Simulation summary

| compound | space group | case | method | remark | result |
|---|---|---|---|---|---|
| Ni2Si | Pnma | interstitial Ar, another low site, Ar takes a site of Si and pushes that atom out, Ar next to 10 Ni and 1 Si, host Si/Ni displaced off the lattice sites, 0.21 Å from the nearest ideal Si site | RPBE on rescaled r2SCAN geometries | not checked against measurements; the whole cell distorts with the interstitial, so it may depend much on the cell's size; the small cell strains the interstitial, raising its energy | relative site energy vs. the r2SCAN ground-state site (Ar next to 9 Ni and 1 Si, Si and Ni host atoms moved off lattice sites), ZPE not included 0.03 eV |
| TiSi | Pnma | Iᵢ center, another low site, I takes a site of Si and pushes that atom out, I next to 7 Ti and 4 Si, host Si displaced off the lattice sites, 0.10 Å from the nearest ideal Si site | PBEsol on rescaled r2SCAN geometries | not checked against measurements; the lowest interstitial has a host atom off its site, which may take a high barrier to reach; the small cell strains the interstitial, raising its energy | energy above the r2SCAN ground-state configuration (I coordinated by 7 Ti and 4 Si, host Si displaced from its lattice position, ZPE not included) 0.12 eV |
| TiSi₂ | Cmcm | Pᵢ center, another low site, P takes a site of Si and pushes that atom out, P next to 3 Si and 4 Ti, host Si displaced off the lattice sites, 0.35 Å from the nearest ideal Si site | PBEsol on rescaled r2SCAN geometries | not checked against measurements; the lowest interstitial has a host atom off its site, which may take a high barrier to reach | energy relative to r2SCAN's most stable site (P next to 2 Si and 6 Ti, host Si displaced off the lattice sites), without zero-point energy 0.11 eV |